DFT results

Compound, System, Functional, Remark, Result
"amorphous Si2N2O surface bearing 1.7 NH2 groups, 3.4 OH groups and 3.4 NH groups per square nanometer", "etch step (*N)(*O)2Si(OH) + H2O(g) → (*O)2Si(OH)2 + *NH (H2O breaking the Si-N back bond), initial coordination shell of the reacting Si: 3 O at 1.62, 1.63 and 1.63 Å plus 1 N at 1.71 Å, scissile bond 1.71 Å, supercell area 1.18 nm²", transition-state theory on rev-vdW-DF2//r²SCAN+rVV10, "r2SCAN+rVV10 missed its lab check on barriers; a higher saddle may lie on the way; its edge-sharing tetrahedra may be unusually reactive; one patch of a glass that a learned potential made; one site of one small amorphous model; the surface is metastable, as it has a lower form", "log10 of the rate of crossing the barrier in s⁻¹ (from the gas at 1 Torr, per free site, 250 °C) -5.6; log10 of the rate of crossing the barrier in s⁻¹ (from the gas at 1 Torr, per free site, 600 °C) -2.5; log10 of the rate constant of crossing the barrier in s⁻¹ (from the adsorbed state, 25 °C) -14.2; log10 of the rate constant of crossing the barrier in s⁻¹ (from the adsorbed state, 250 °C) -2.5; log10 of the rate constant of crossing the barrier in s⁻¹ (from the adsorbed state, 600 °C) 3.7"
(111) face of germanium capped with chlorine atoms, "reaction BH3(g) + Cl* → BH2* + HCl(g) (exchange with a surface group; the two bonds swap partners) at a surface Ge atom, slab model with a 1.25 nm² lateral cell", transition-state theory on RPBE//r²SCAN+rVV10, not checked against measurements, "log10 of the rate of crossing the barrier in s⁻¹ (from the gas at 1 Torr, per free site, 300 °C) -18.3; log10 of the rate of crossing the barrier in s⁻¹ (from the gas at 1 Torr, per free site, 400 °C) -15.3; log10 of the rate of crossing the barrier in s⁻¹ (from the gas at 1 Torr, per free site, 500 °C) -13.0"
(2×1) dimer reconstruction of silicon (100) bearing one chemisorbed hydrogen atom on each dimer atom, "reaction Si-H* + Si3H8 → Si-SiH2(SiH3)* + SiH4 (ligand exchange on a hydrogen-ended surface), simulation box cross-sectional area: 1.18 nm2", transition-state theory on r²SCAN+rVV10, not checked against measurements, "log10 of the rate of crossing the barrier in s⁻¹ (from the gas at 1 Torr, per free site, 100 °C) -24.3; log10 of the rate of crossing the barrier in s⁻¹ (from the gas at 1 Torr, per free site, 200 °C) -19.1; log10 of the rate of crossing the barrier in s⁻¹ (from the gas at 1 Torr, per free site, 300 °C) -15.8; log10 of the rate of crossing the barrier in s⁻¹ (from the gas at 1 Torr, per free site, 400 °C) -13.4; log10 of the rate constant of crossing the barrier in s⁻¹ (from the adsorbed state, 100 °C) -17.7; log10 of the rate constant of crossing the barrier in s⁻¹ (from the adsorbed state, 200 °C) -11.5"
α-cristobalite SiO2(101) with 4.9 F per nm², "etch step (*O)SiF3 + CF3(g) → *O• + SiF3(CF3)(g) (CF3• breaking the last Si-O back bond, from the Si side; once the site has reacted with 2 HF), 1.63 nm² cell", transition-state theory on r²SCAN+rVV10, this method missed its lab check on barriers; a lower path may exist; semilocal DFT tends to lower or remove radicals' barriers; the products lie above the transition state, "log10 of the rate of crossing the barrier in s⁻¹ (from the gas at 1 Torr, per free site, 25 °C) -38.6; log10 of the rate of crossing the barrier in s⁻¹ (from the gas at 1 Torr, per free site, 250 °C) -21.3; log10 of the rate of crossing the barrier in s⁻¹ (from the gas at 1 Torr, per free site, 600 °C) -11.9; log10 of the rate constant of crossing the barrier in s⁻¹ (from the adsorbed state, 25 °C) -30.3; log10 of the rate constant of crossing the barrier in s⁻¹ (from the adsorbed state, 250 °C) -12.2"